Crystal & Space group & Case & Theory & Remark & Result & experimental value \\
\hline
alpha-PbF2(001) slab & - & 15.7 Å film & DFT (PBE) & - & electron affinity 2.12 eV & - \\
rhombohedral NaYbS2 & R-3m, No. 166 & neutral xenon interstitial defect (Xe_i), 28-atom cell & r2SCAN meta-GGA & - & largest shift of a host atom 2.202 Å & - \\
monoclinic Li2SiGeTa2O10 & C2, No. 5 & - & SevenNet-l3i5 (machine-learned potential) & - & volume 12.7 Å³/atom & - \\
tetragonal Pr2SnGe2 & P4/mbm, No. 127 & - & DFT (PBEsol) & doubtful: the run may have ended in a false, metastable or unconverged electronic or spin state & energy of formation -0.74 eV/atom & - \\
rhombohedral MgGeO3 & R32, No. 155 & - & r2SCAN meta-GGA & - & energy of formation -2.33 eV/atom & MgGeO3 (phase not stated): formation enthalpy = -1208.3 kJ/mol (298 K) \\
Li2BaMgP2O8 & P-3 & - & DFT (PBEsol) & - & lattice constant a 5.041 Å; lattice constant c 7.060 Å & - \\
monoclinic Ge4Si(100) slab & C2/m, No. 12 & 17.4 Å film, hydrogen-capped & HSE06@PBE & - & electron affinity 3.59 eV & - \\
monoclinic AgGaBr4 & C2/m, No. 12 & - & PET-OMat-S+D3(BJ) (machine-learned potential) & - & shear modulus (Hill average) 9.12 GPa; Young's modulus (Hill average) 23.85 GPa & - \\